ThPbLi2S4 (space group P2/m); r2SCAN; distance to the next valence band 0.90 eV